DFT results

Formula & Space group & Case & Theory & Remark & Highest zone-center phonon [cm⁻¹] \\
\hline
LiCdP & F-43m & on the lattice of LiZnP & DFT-PBEsol & without LO-TO splitting & 408 \\
Sc3InB & Pm-3m, No. 221 & same cell size and shape as Sc3InN & DFT-PBEsol & without LO-TO splitting & 542 \\
α-LiGaO2 & - & - & DFT-PBE & without LO-TO splitting & 553 \\
Nb4Al2CN & P-3m1, No. 164 & - & DFT-r2SCAN & without LO-TO splitting & 650 \\
MgB2 & P6/mmm & on the lattice of YB2 & PET-MAD-S 1.6 (machine-learned potential) & without LO-TO splitting & 604 \\
YGaN2 & P-4m2, No. 115 & - & DFT-PBEsol & without LO-TO splitting & 602 \\
Ag2CuAl & I-4m2, No. 119 & - & EAM (force field) & without LO-TO splitting & 249 \\
AlBN2 & P-4m2, No. 115 & - & PET-OMAD-S (machine-learned potential) & without LO-TO splitting & 920 \\
ScGaN2 & R-3m & at 4 GPa & DFT-PBEsol & without LO-TO splitting & 652 \\
AlPO4 & I-4, No. 82 & P = 4 GPa & DFT-PBEsol & without LO-TO splitting & 1078 \\
RuNiSi2 & P4/mmm, No. 123 & - & DFT-PBEsol & without LO-TO splitting & 448 \\
Ta3WC2 & P3m1 & - & DFT-r2SCAN & without LO-TO splitting & 662 \\